{"formula": "orthorhombic Co2La2Mg", "sg": "Cmmm", "case": "+2.4% uniaxial strain along [001], other dimensions held", "xc": "BEEF-vdW", "calculated band gap [eV]": 0.0}
{"formula": "monoclinic ReS3Se3Ti2", "sg": "Cm", "case": "on the lattice of Hf2ReS3Se3", "xc": "HSEsol", "calculated band gap [eV]": 0.0}
{"formula": "tetragonal CoGe2V", "sg": "P4/nmm", "case": "-1% biaxial strain in the (001) plane", "xc": "HSE06", "calculated band gap [eV]": 0.0}
{"formula": "orthorhombic Cs3O2PS2", "sg": "Imm2", "xc": "PBEsol+U", "calculated band gap [eV]": 3.1}
{"formula": "LuIn4", "sg": "P21/m", "xc": "HSE06", "calculated band gap [eV]": 0.0}
{"formula": "YScN2", "sg": "C2", "case": "-1% biaxial strain in the (010) plane", "xc": "r²SCAN", "calculated band gap [eV]": 0.4}
{"formula": "ZrHf2GeO8", "sg": "Cm", "case": "on the lattice of ZrTi2GeO8", "xc": "PBEsol", "calculated band gap [eV]": 4.3}
{"formula": "monoclinic C16H10ZnN4S4", "sg": "C2", "xc": "r²SCAN+D3(BJ)-ATM", "calculated band gap [eV]": 2.9}
{"formula": "trigonal S4Te2Zr3", "sg": "P3m1", "case": "at 6 GPa", "xc": "r²SCAN", "calculated band gap [eV]": 0.0}
{"formula": "Na3CrO4", "sg": "I-42m", "xc": "LDA", "calculated band gap [eV]": 0.0}
{"formula": "monoclinic Ca2NSbZn", "sg": "P2_1/m", "xc": "N12-SX", "calculated band gap [eV]": 0.7}
{"formula": "trigonal Al5CuIrMo", "sg": "P3m1", "xc": "LDA", "calculated band gap [eV]": 0.0}
{"formula": "triclinic Ba4Ge3O12Sn", "sg": "P1", "case": "+1% biaxial strain in the (001) plane", "xc": "vdW-DF2", "calculated band gap [eV]": 3.0}
{"formula": "tetragonal Sr2AlNbO6 (strontium aluminum niobate)", "sg": "P4/mmm", "case": "-2% uniaxial strain along [001]", "xc": "HSE12", "calculated band gap [eV]": 2.2}
{"formula": "hexagonal InNi9Sn2", "sg": "P-6m2", "xc": "LDA", "calculated band gap [eV]": 0.0}
{"formula": "trigonal CrCsO6S", "sg": "P312", "case": "spins up-up-down", "xc": "PBEsol+U", "calculated band gap [eV]": 0.7}
{"formula": "orthorhombic Cd3Se3TeZn", "sg": "Pmm2", "xc": "PBEsol", "calculated band gap [eV]": 0.4}
{"formula": "CO2", "sg": "Pbcn", "xc": "HSE12s", "calculated band gap [eV]": 8.6}
{"formula": "rhombohedral Ag3Cu3Sn2", "sg": "R3m", "case": "at 1.5 GPa", "xc": "r²SCAN", "calculated band gap [eV]": 0.0}
{"formula": "triclinic Ga2MnS2Se2", "sg": "P1", "xc": "PBEsol", "calculated band gap [eV]": 0.7}
{"formula": "cubic Br6K2V", "sg": "Fm-3m", "case": "spins ferromagnetic", "xc": "optB88-vdW", "calculated band gap [eV]": 0.0}
{"formula": "VRh8", "sg": "I4/mmm", "xc": "WC", "calculated band gap [eV]": 0.0}
{"formula": "chalcopyrite magnesium germanium arsenide", "case": "+1.2% biaxial strain in the (100) plane", "xc": "TASK", "calculated band gap [eV]": 1.9}
{"formula": "tetragonal AlIrLi2", "sg": "I4/mmm", "case": "on the lattice of MgIrLi2", "xc": "AM05", "calculated band gap [eV]": 0.0}
{"formula": "CdAsP", "sg": "C2", "case": "at 1 GPa", "xc": "PBEsol", "calculated band gap [eV]": 0.0}
{"formula": "orthorhombic ordered Ge0.5Si3.5C", "sg": "Imm2", "case": "at 1.5 GPa", "xc": "LDA", "calculated band gap [eV]": 0.0}
{"formula": "rhombohedral Ba3Se4Zn", "sg": "R-3c", "xc": "evGW@r²SCAN", "calculated band gap [eV]": 3.1}
{"formula": "trigonal Hg4MgSe8Zn3", "sg": "P3m1", "case": "on the lattice of MgHg4Zn3S8", "xc": "PBEsol+D3(BJ)", "calculated band gap [eV]": 0.3}
{"formula": "monoclinic C4H3N3", "sg": "Pc", "xc": "rVV10", "calculated band gap [eV]": 4.1}
{"formula": "orthorhombic Fe2Te", "sg": "Cmcm", "xc": "PBEsol+DMFT", "calculated band gap [eV]": 0.0}
{"formula": "triclinic C6H4ClN3", "sg": "P-1", "case": "at 0.5 GPa", "xc": "r²SCAN+rVV10", "calculated band gap [eV]": 3.0}
{"formula": "tetragonal CdGeO4Tl2", "sg": "I-4", "case": "on the lattice of K2CdGeO4", "xc": "LDA", "calculated band gap [eV]": 1.8}